crystal & space group & functional & remark & formation energy [eV/atom] \\
\hline
CdZnSe2 & P3m1 & DFT (LDA) & - & -0.57 \\
orthorhombic LuBi$_2$ intermetallic & Cmce, orthorhombic & PW91 & - & -0.40 \\
orthorhombic ordered Mg$_{0.25}$Zn$_{0.75}$O & Pmm2, orthorhombic & DFT-PBE & - & -1.74 \\
trigonal Cr$_3$Re$_7$ intermetallic & P3m1, trigonal & MACE-MPA-0 (machine-learned potential) & - & 0.14 \\
monoclinic beryllium cadmium zinc selenide (BeCd$_4$Zn$_3$Se$_8$) & Pm, monoclinic & r2SCAN+D4 & doubtful: it includes the strain energy of another functional's geometry & -0.75 \\
trigonal ordered Hg$_{0.25}$Mg$_{0.75}$S$_{0.75}$Se$_{0.25}$ & P3m1, trigonal & PET-OMat-S (machine-learned potential) & - & -1.05 \\
rhombohedral gallium indium oxide (GaInO$_3$) & R3c, rhombohedral & SevenNet-l3i5 (machine-learned potential) & - & -1.67 \\
orthorhombic barium calcium titanium oxide (Ba$_2$CaTi$_3$O$_9$) & Amm2, orthorhombic & LAK & doubtful: it includes the strain energy of another functional's geometry & -3.41 \\
cubic NiW$_3$ intermetallic & Fm$\bar{3}$m, cubic & DFT-PBE & doubtful: it includes the strain energy of another functional's geometry & 0.30 \\
orthorhombic GaAgSSe & Amm2, orthorhombic & DFT (LDA) & - & -0.30 \\
hexagonal titanium molybdenum nitride (TiMoN$_2$) & P$\bar{6}$m2, hexagonal & DFT (r2SCAN) & - & -1.17 \\
trigonal PbGe$_2$SnTe$_5$ & P3m1, trigonal & rev-vdW-DF2 & - & -0.15 \\
Heusler ZnNi$_2$Ge & - & DFT-PBEsol & - & -0.29 \\
hexagonal strontium aluminum nitride (Sr$_3$AlN$_3$) & P6$_3$/m, hexagonal & PET-OMat-S (machine-learned potential) & - & -0.85 \\
cubic iron gallium sulfide (Fe$_4$GaS$_8$) & F$\bar{4}$3m, cubic & DFT (r2SCAN) & not the ground state; doubtful: it includes the strain energy of another functional's geometry & -0.47 \\
Ga4Al2Sb2PN3 & Pm & DFT-PBEsol & - & -0.22 \\
In5PSb4 & R3m & PET-OMat-S (machine-learned potential) & - & -0.10 \\
orthorhombic lithium lead oxide (Li$_2$PbO$_2$) & P2$_1$2$_1$2$_1$, orthorhombic & DFT (LDA) & doubtful: it includes the strain energy of another functional's geometry & -1.73 \\
orthorhombic CaBaNI & Pmm2, orthorhombic & DFT-PBE & - & -1.21 \\
tetragonal ordered Cs$_{0.5}$Rb$_{0.5}$PbI$_3$ & P4/mmm, tetragonal & DFT-PBEsol & - & -1.14 \\
orthorhombic strontium tin niobium oxide (Sr$_2$SnNbO$_6$) & Pmm2, orthorhombic & SevenNet-0 (machine-learned potential) & doubtful & -2.50 \\
tetragonal copper indium oxide (CuInO$_2$) & P4mm, tetragonal & AM05 & doubtful & -0.74 \\
Sn4S2SeTe & Pmmm & DFT-PBEsol & - & -0.36 \\
orthorhombic Fe$_3$Co$_3$Pt$_2$ intermetallic & Pmmm, orthorhombic & PET-OMat-S (machine-learned potential) & - & -0.11 \\